crystal, symmetry, method, remark, result
Mo8O21, Pc, r²SCAN+U, not an altermagnet, current spin polarization P (maximized over direction) 0.00 %; maximum altermagnetic spin splitting 0.00 eV; average AM spin splitting 0.000 eV
monoclinic Ni1 O5 V2, C2/c, r²SCAN+U, not an altermagnet, current spin polarization P (maximized over direction) 0.00 %; maximum altermagnetic spin splitting 0.00 eV; average AM spin splitting 0.000 eV
orthorhombic erbium manganite, Pnma, r²SCAN+U, -, current spin polarization P (maximized over direction) 0.00 %; maximum altermagnetic spin splitting 0.00 eV; average AM spin splitting 0.000 eV; E(lowest non-altermagnetic order) − E(lowest altermagnetic order) -4.2 meV per magnetic atom
Ag2Cu2O3, I41/amd, r²SCAN+U, not an altermagnet, current spin polarization P (maximized over direction) 0.00 %; maximum altermagnetic spin splitting 0.00 eV; average AM spin splitting 0.000 eV
monoclinic Cu2 Hg1 O3, C2/c, DFT-r2SCAN, -, current spin polarization P (maximized over direction) 0.00 %; maximum altermagnetic spin splitting 0.00 eV; average AM spin splitting 0.000 eV; E(lowest non-altermagnetic order) − E(lowest altermagnetic order) -15.9 meV per magnetic atom
monoclinic Cu1 O5 Ru1 Sr1, C2/c, DFT-r2SCAN, not an altermagnet, current spin polarization P (maximized over direction) 0.00 %; maximum altermagnetic spin splitting 0.00 eV; average AM spin splitting 0.000 eV
Bi2MnO4, P21/c, DFT-r2SCAN, "not an altermagnet, but too close in energy to one to be ranked", current spin polarization P (maximized over direction) 0.00 %; maximum altermagnetic spin splitting 0.00 eV; average AM spin splitting 0.000 eV
Er2Y2Fe2NiCuC4, P-4m2, DFT-r2SCAN, -, current spin polarization P (maximized over direction) 76 %; maximum altermagnetic spin splitting 0.79 eV; average AM spin splitting 0.162 eV; E(lowest non-altermagnetic order) − E(lowest altermagnetic order) -85.1 meV per magnetic atom
FeAl, P21/m, DFT-r2SCAN, not an altermagnet, current spin polarization P (maximized over direction) 0.00 %; maximum altermagnetic spin splitting 0.00 eV; average AM spin splitting 0.000 eV
orthorhombic Co2 Ni4 P6 Sr3, Immm, DFT-r2SCAN, not an altermagnet, current spin polarization P (maximized over direction) 0.00 %; maximum altermagnetic spin splitting 0.00 eV; average AM spin splitting 0.000 eV
orthorhombic Cu1 Ni3 O4, Cmmm, r²SCAN+U, not an altermagnet, current spin polarization P (maximized over direction) 0.00 %; maximum altermagnetic spin splitting 0.00 eV; average AM spin splitting 0.000 eV
WCoB, Pnma, DFT-r2SCAN, not an altermagnet, current spin polarization P (maximized over direction) 0.00 %; maximum altermagnetic spin splitting 0.00 eV; average AM spin splitting 0.000 eV
tetragonal Bi1 Cr1 O4, I4_1md, r²SCAN+U, -, current spin polarization P (maximized over direction) 0.00 %; maximum altermagnetic spin splitting 0.00 eV; average AM spin splitting 0.000 eV; E(lowest non-altermagnetic order) − E(lowest altermagnetic order) -5.3 meV per magnetic atom
scheelite-type holmium chromate, -, r²SCAN+U, -, current spin polarization P (maximized over direction) 0.00 %; maximum altermagnetic spin splitting 0.00 eV; average AM spin splitting 0.000 eV
CuWO4, P2/c, r²SCAN+U, not an altermagnet, current spin polarization P (maximized over direction) 0.00 %; maximum altermagnetic spin splitting 0.00 eV; average AM spin splitting 0.000 eV
monoclinic Mn2 O5 P1, C2/c, r²SCAN+U, -, current spin polarization P (maximized over direction) 0.00 %; maximum altermagnetic spin splitting 0.00 eV; average AM spin splitting 0.000 eV; E(lowest non-altermagnetic order) − E(lowest altermagnetic order) -0.2 meV per magnetic atom